Relaxed structures from a DFT study of Si on Al's site near the interface of amorphous Al2O3 on amorphous InGa3Zn2O8

They can include metastable forms and reference structures, such as a clean host or a free molecule. Learned potentials proposed many of the starting structures, and made any amorphous part.

A periodic cell (Al103Ga60In20O316SiZn40, charge +1), relaxed in HSE06:
540
Lattice="11 11 0 -11 11 0 0 0 25.3497" pbc="T T T"
Ga -2.629 3.952 0.218
O 7.857 9.328 0.185
O -3.177 9.351 0.231
O 5.45 7.162 0.287
O 0.263 9.903 0.294
Ga -2.804 14.923 0.298
O 0.253 20.855 0.279
In 2.462 3.859 0.448
In 2.53 14.866 0.401
Zn -3.61 11.259 0.592
O -5.396 7.153 0.748
Zn 7.503 11.288 0.676
Zn -7.419 11.65 0.689
Zn 3.597 11.676 0.659
Ga -5.501 16.279 0.834
Ga -1.452 9.093 0.942
Ga -1.439 20.059 0.93
Ga 3.373 7.309 0.961
Ga 5.529 16.213 0.964
Ga 3.4 18.29 1.018
O 3.651 5.449 1.077
O 3.666 16.427 1.141
O -2.17 16.511 1.074
O -2.069 5.486 1.172
In -0.049 6.183 1.242
O 1.481 7.715 1.165
O 5.774 14.176 1.196
O -5.036 14.266 1.151
In -0.082 17.155 1.223
O 1.475 18.67 1.194
O -2.053 2.855 1.591
O -2.037 13.883 1.633
O 0.314 0.971 1.731
Zn -0.114 2.853 1.669
O 3.259 10.123 1.737
O -7.991 13.281 1.682
O 2.974 13.286 1.679
Zn -0.095 13.855 1.727
O -7.743 10.096 1.761
O 0.342 11.974 1.789
Zn -9.582 9.652 1.892
Zn 1.416 9.695 1.907
O -2.036 10.528 2.147
O 8.96 10.521 2.12
O 6.261 11.349 2.184
O -4.73 11.387 2.183
O 0.758 4.448 2.315
O -1.146 7.796 2.327
O -1.155 18.762 2.323
O 0.67 15.497 2.365
Ga -4.911 13.137 2.588
Ga 6.029 13.094 2.617
O 3.935 7.805 2.693
O -5.045 16.608 2.666
Zn -2.774 17.401 2.735
O -5.023 5.495 2.801
Zn -2.715 6.426 2.787
O -7.097 7.792 2.766
O 7.191 8.034 2.952
O -3.777 8.009 3.095
Ga 10.265 11.36 3.136
Ga -0.746 11.36 3.168
Zn -2.356 3.689 3.266
Ga -5.404 7.28 3.309
Zn -2.288 14.668 3.335
Ga 5.59 7.344 3.368
Ga 3.838 9.896 3.445
Ga -7.168 9.879 3.471
In -3.729 10.021 3.452
In 7.276 10.014 3.458
Ga -8.147 13.018 3.466
Ga 2.816 13.019 3.464
O 0.363 9.825 3.608
O 0.352 20.82 3.589
O 0.919 6.717 3.846
O -6.323 13.58 3.809
Zn -6.21 15.619 3.833
O 7.272 13.44 3.93
O 4.644 13.539 3.865
Zn 4.758 15.576 3.927
O 0.942 17.737 3.929
Ga -0.314 8.072 3.963
O -3.725 13.461 3.959
Ga -0.318 19.061 3.962
Ga 1.269 4.81 4.056
Ga 1.243 15.832 4.09
Zn 2.77 7.141 4.236
O -8.136 11.363 4.154
O 2.866 11.358 4.151
O -0.999 1.824 4.276
O -2.323 5.242 4.31
O -1.007 12.852 4.286
O -2.349 16.276 4.292
Zn 2.796 18.139 4.332
O 5.409 9.701 4.357
O -5.587 9.761 4.38
O 1.78 2.962 4.569
O 3.109 5.233 4.597
O 1.745 13.966 4.566
O 3.088 16.209 4.684
O -2.369 10.679 4.93
O 8.617 10.666 4.929
O -8.049 8.928 5.025
O 2.951 8.902 4.98
O -5.876 7.22 5.144
Zn -9.421 10.337 5.115
Zn 1.595 10.328 5.124
O 5.154 7.214 5.164
Ga -2.697 12.517 5.225
Ga 8.295 12.513 5.201
Ga -5.494 13.487 5.519
O -0.992 8.015 5.635
Ga 5.468 13.451 5.572
O -5.094 15.3 5.557
O 5.895 15.255 5.633
O -1.008 19.013 5.63
O 0.518 4.697 5.793
O 0.511 15.699 5.834
Zn -0.322 2.915 5.864
Zn -0.307 13.911 5.893
Ga 4.585 8.835 5.97
Ga -6.386 8.854 5.965
O 6.628 12.139 6.098
O -4.365 12.164 6.103
In -3.208 4.979 6.213
In -3.204 16.006 6.213
Zn 4.781 5.83 6.397
Zn 4.801 16.871 6.424
O -2.263 2.849 6.489
In 2.425 3.844 6.506
O -2.258 13.869 6.499
In 2.432 14.871 6.524
Zn -0.262 6.328 6.579
Zn -0.257 17.346 6.6
In -1.896 9.576 6.698
In 9.111 9.579 6.704
O 0.568 10.301 6.699
O 4.035 13.447 6.745
O -6.925 13.468 6.704
O 0.561 21.292 6.698
O -6.465 10.448 6.981
O 4.523 10.434 6.969
O -3.915 9.185 7.225
O 7.087 9.176 7.224
O 0.945 2.474 7.439
Ga -4.697 10.83 7.37
Ga 6.29 10.813 7.38
O -1.816 5.709 7.466
O 1.3 7.085 7.462
O 0.961 13.479 7.458
O -1.82 16.73 7.476
O 1.319 18.073 7.499
O -4.711 17.002 7.64
O 3.579 5.096 7.702
O -4.695 6.022 7.661
O 3.623 16.094 7.741
O 4.207 8.047 7.774
O -6.784 8.055 7.776
Ga 0.835 8.768 7.798
Zn -9.526 11.596 7.785
Zn 1.487 11.601 7.786
Ga 0.85 19.764 7.801
O -2.134 11.271 8.069
O 8.86 11.264 8.083
Ga -6.555 12.929 8.415
O -0.906 8.88 8.495
Ga 4.437 12.936 8.457
In -2.951 13.22 8.489
In 8.036 13.216 8.479
O -0.896 19.86 8.48
Zn 2.852 6.701 8.666
Ga -7.142 9.797 8.653
Ga 3.854 9.789 8.658
O -4.873 12.175 8.69
O 6.119 12.172 8.689
Zn 2.879 17.707 8.711
In -4.835 7.835 8.783
In 6.174 7.824 8.766
O 2.03 9.544 8.908
O -8.963 9.552 8.912
O 3.156 11.739 8.889
O -7.853 11.759 8.876
Ga -5.531 15.832 8.949
Ga 5.441 15.841 8.951
O -3.886 3.992 9.058
O -3.865 14.995 9.068
Ga 0.363 2.752 9.213
Zn -2.23 5.127 9.236
Ga 0.381 13.755 9.233
Zn -2.209 16.134 9.252
O -1.36 3.218 9.524
O -1.343 14.221 9.528
O -5.534 9.712 9.627
O 5.479 9.71 9.607
O -6.514 14.313 9.617
O 0.262 0.885 9.693
O 0.264 11.881 9.7
O 4.488 14.306 9.667
O 1.604 3.969 9.827
Ga -1.392 10.931 9.771
Ga 9.601 10.947 9.785
O 1.623 14.969 9.848
O 4.863 6.297 9.945
Ga -1.52 7.925 9.939
Ga -1.514 18.924 9.93
O -6.152 6.305 9.97
O -3.238 7.334 9.984
O -3.225 18.308 9.964
O -0.964 6.243 10.37
Zn -9.061 11.078 10.379
Zn 1.94 11.078 10.379
O -0.931 17.255 10.374
O 2.063 6.941 10.579
Zn -4.705 11.252 10.559
Zn 6.292 11.25 10.566
O -2.768 12.004 10.554
O 8.218 12.011 10.564
O 2.12 17.933 10.658
Ga 3.086 3.365 10.803
Ga 3.085 14.36 10.851
O -1.203 9.484 11.005
O -1.197 20.491 10.99
In 0.728 5.428 11.155
In 0.742 16.43 11.187
O 2.982 9.811 11.339
O -8.041 9.817 11.37
O -8.553 12.789 11.53
O 2.459 12.761 11.55
In -1.869 2.594 11.67
Ga 4.484 6.348 11.746
In -1.833 13.578 11.666
Zn -3.162 6.313 11.752
Zn -3.135 17.316 11.767
Ga 4.429 17.374 11.775
Ga 2.188 8.284 11.858
Ga 2.193 19.292 11.94
O -0.033 3.564 11.986
O 3.581 4.668 12.023
O 0.004 14.544 11.991
O -5.669 12.032 12.063
O 5.348 12.015 12.093
O -2.763 15.445 12.128
O 3.565 15.672 12.068
O -2.796 4.453 12.164
O -4.925 6.908 12.419
O 6.097 6.916 12.412
Zn 3.715 11.132 12.546
Zn -7.305 11.162 12.544
O -0.679 1.129 12.836
Ga 1.099 1.596 12.833
Ga -1.137 20.115 12.846
O 3.501 7.456 12.91
Ga -1.133 9.097 12.859
O -0.664 12.103 12.86
Ga 1.126 12.532 12.86
O -2.502 18.877 12.942
O -2.495 7.847 12.974
O 0.649 8.327 12.994
O 3.502 18.478 13.001
O 0.625 19.325 13.028
O 0.65 5.659 13.276
O 0.619 16.652 13.307
Ga -4.799 12.882 13.402
Ga -4.259 8.243 13.543
O -9.007 11.123 13.536
Ga 6.209 12.826 13.467
Ga 6.757 8.259 13.56
O 2.024 11.057 13.555
O -2.955 13.107 13.595
O 8.053 13.115 13.642
Al 0.064 4.08 13.697
O 6.007 14.643 13.711
O -4.991 14.69 13.669
Al 0.102 15.042 13.709
Zn 4.108 4.125 13.767
O -4.423 10.036 13.785
O 6.572 10.052 13.811
Al -3.128 15.077 13.818
Zn 4.146 15.14 13.799
Al -3.175 4.087 13.852
O 1.31 2.902 14.082
O 1.34 13.847 14.088
Al 0.747 7.061 14.28
Al 0.665 18.054 14.322
O -1.237 10.028 14.446
O 9.719 10.056 14.416
O -1.438 4.068 14.614
Ga -1.515 11.956 14.601
Ga 9.466 11.971 14.588
O -1.413 14.973 14.588
Al 3.793 7.476 14.704
O -3.428 16.608 14.727
O -3.495 5.608 14.808
Al -7.268 7.51 14.842
O 4.236 5.7 15
O 4.217 16.721 15.043
O -5.209 7.631 15.104
O 5.747 7.604 15.057
O 3.409 9.237 15.11
O -7.627 9.322 15.099
O -5.469 12.372 15.106
Al 2.066 10.447 15.185
Al -8.976 10.516 15.159
O 5.562 12.344 15.182
O 2.156 6.808 15.256
O -0.63 7.276 15.324
Al -4.497 10.864 15.307
O 2.086 17.794 15.284
Al 6.528 10.808 15.375
O -0.713 18.317 15.361
O 3.331 3.449 15.517
O 3.339 14.428 15.533
Al -5.064 16.765 15.539
Al -5.109 5.808 15.647
Al -2.199 6.497 15.728
Al -2.317 17.561 15.835
O -0.425 1.944 15.886
Al 1.487 2.557 15.857
Al 2.614 5.162 15.924
Al -0.986 8.987 15.932
O -2.905 11.402 15.894
O 8.121 11.378 15.933
O -0.389 12.891 15.931
Al 1.54 13.509 15.864
Al 2.582 16.136 15.899
Al -1.067 20.039 15.929
O 0.684 20.71 16.04
O -2.676 8.227 16.093
O 8.24 8.302 16.12
O 0.744 9.619 16.071
O 2.365 11.937 16.066
O -8.675 11.999 16.059
O 0.905 15.281 16.102
O 0.92 4.32 16.153
Al -6.154 13.72 16.156
Al 4.836 13.693 16.216
Al -1.126 3.591 16.41
Al -1.071 14.592 16.374
O -5.223 9.836 16.52
O -5.103 15.119 16.453
O 5.853 15.144 16.507
O 5.793 9.767 16.554
Al -4.359 8.24 16.719
Al 4.138 9.306 16.729
Al -6.894 9.392 16.725
O -1.957 5.202 16.941
Al 6.568 8.121 16.851
O -2.786 13.925 16.887
O -2.839 2.896 16.95
O -6.904 7.683 17.012
O -1.874 16.221 16.954
O -4.133 17.314 17.012
O -4.259 6.406 17.18
O 4.302 7.657 17.218
Al -3.573 15.501 17.306
Al -3.619 4.44 17.369
Al -2.917 12.276 17.441
Al 8.056 12.24 17.478
O -8.029 10.253 17.648
O 2.714 16.328 17.642
O 2.744 5.35 17.67
O 3.001 10.156 17.654
O -6.59 13.013 17.671
O 4.383 12.961 17.719
O 1.633 2.557 17.832
Al 1.248 9.584 17.812
O 1.674 13.531 17.802
Al 1.216 20.676 17.754
Al 2.794 11.986 17.946
Al -8.209 12.084 17.921
O -0.682 9.112 18.149
O -0.737 20.134 18.107
O -0.61 3.49 18.227
Al 1.258 4.39 18.238
O -0.54 14.495 18.199
Al 1.26 15.352 18.237
Al 2.945 18.007 18.156
O 1.506 19.021 18.218
Al 3.073 6.983 18.279
O 1.568 7.93 18.304
O 6.614 11.64 18.309
O -4.355 11.72 18.316
O -4.07 8.587 18.442
O 6.929 8.591 18.525
O -1.536 11.818 18.453
O 9.458 11.872 18.491
Al 0.044 12.8 18.478
O 0.235 16.817 18.542
Al 0.029 1.847 18.58
O 0.187 5.766 18.572
O -10.045 11.211 18.627
O 1.013 11.199 18.568
Al -3.67 6.877 18.92
Al -1.386 16.098 18.879
Al -0.132 18.512 18.914
Al -1.455 5.09 18.961
Al -0.157 7.452 18.962
O -3.414 4.811 19.088
O -1.932 6.894 19.086
O -3.186 15.485 19.08
Al -5.756 12.675 19.219
O -1.905 17.896 19.233
Al -4.532 10.138 19.314
Al -1.476 10.26 19.343
Al 9.605 10.314 19.325
Al 5.217 12.545 19.254
Al 6.478 10.152 19.411
O -6.149 9.412 19.706
O 3.56 11.785 19.7
O -7.501 12.016 19.663
Al -3.505 18.4 19.671
O 3.5 17.845 19.806
O 3.659 6.754 19.932
O 4.992 9.263 20.003
O -4.821 17.132 20.002
O 1.892 4.297 20.062
O -4.98 6.48 20.06
O 6.017 13.976 20.108
O 1.902 15.252 20.055
O -2.993 10.107 20.219
O 8.105 10.105 20.195
O 0.541 12.884 20.207
O -4.945 14.095 20.192
O 0.551 1.895 20.302
Si -4.288 15.606 20.308
O 2.07 9.695 20.532
Al -9.928 11.157 20.506
Al 1.028 11.156 20.455
Al 6.213 15.753 20.498
O -8.757 9.79 20.617
O 5.972 11.539 20.64
O -5.209 11.596 20.581
O -1 15.78 20.603
O 0.309 18.627 20.639
O -1.149 4.724 20.687
O 0.204 7.52 20.691
Al -6.004 7.864 20.666
Al -7.103 10.572 20.662
Al 3.754 10.267 20.768
O -0.531 10.373 20.792
Al 2.984 16.482 20.785
O -0.47 21.321 20.794
Al 2.959 5.463 20.908
Al 5.021 7.594 20.916
Al 1.385 3.067 21.244
Al 1.291 14.047 21.22
O 6.953 8.119 21.258
Al 6.695 12.946 21.429
O 4.426 15.622 21.38
Al 0.086 17.016 21.402
Al 0.096 5.855 21.534
Al 1.865 19.191 21.529
O 4.223 4.579 21.639
Al 1.717 8.179 21.558
O -4.665 8.531 21.68
Al -4.276 12.668 21.681
Al 7.838 9.54 21.849
O -3.576 15.829 21.832
O -7.332 8.148 21.925
O 3.602 8.428 21.926
Al -3.355 9.599 21.894
O 1.806 17.189 21.901
O -3.762 4.883 22.026
O 1.837 6.341 21.953
O -2.594 13.351 21.998
O 8.347 13.367 21.998
Al -1.752 15.138 22.096
Al -2.053 4.271 22.164
O 1.097 11.406 22.245
O -9.927 11.347 22.309
O -8.308 13.373 22.29
O 2.686 13.54 22.27
O 0.51 4.035 22.402
O 0.152 14.636 22.426
O -7.004 10.932 22.49
O 3.988 11.022 22.459
Al -0.332 10.242 22.604
Al 4.201 14.398 22.641
Al -0.258 21.143 22.612
O 5.233 6.731 22.708
Al -6.869 14.295 22.723
O -1.736 20.003 22.729
O -1.185 6.073 22.754
O -1.863 9.126 22.755
O 7.262 10.989 22.849
O -3.965 11.099 22.767
O 5.688 13.417 22.824
O -1.095 16.968 22.753
O -5.315 13.453 22.875
Al 2.541 11.884 23.025
O 0.93 19.787 23.047
O 0.834 8.873 23.052
Al -8.466 11.768 23.067
Al -4.363 16.799 23.193
Al 5.487 10.927 23.438
Al 8.521 12.309 23.442
Al -4.363 5.763 23.451
O -5.946 6.345 23.491
Al -1.71 7.516 23.542
Al -6.723 7.867 23.521
Al 4.253 8 23.486
Al -5.573 10.756 23.541
Al -1.652 18.416 23.545
Al -2.175 12.798 23.641
O 5.536 9.196 23.917
O 10.023 11.449 23.885
O -0.914 11.582 23.935
O -3.353 18.086 23.917
O -1.676 3.817 23.95
O -1.718 14.634 24.037
Al 0.088 3.966 24.07
O -3.364 7.102 24.054
Al 0.073 14.907 24.131
O -5.585 9.113 24.192
O 4.108 14.461 24.405
O -6.941 14.386 24.49
O 2.925 8.011 24.613
O -4.423 15.661 24.628
O -8.862 11.507 24.724
O 2.156 11.57 24.682
Al -5.257 13.569 24.742
O 2.945 18.979 24.668
O -4.309 4.559 24.825
Al 1.072 8.407 24.778
O 7.578 12.877 24.832
Al 5.776 13.599 24.764
Al 1.123 19.349 24.793
Al 6.667 8.217 24.909
O -5.795 11.818 24.944
O 5.191 11.857 24.901
O -3.439 12.938 24.87
O 0.947 5.153 25.023
O -0.698 7.723 24.992
O 0.955 16.133 24.986
O -0.666 18.652 24.987
O 0.557 2.582 25.069
Al -4.375 8.161 25.082
Al 0.422 0.727 25.228
O 0.598 13.593 25.16
Al 0.471 11.746 25.278
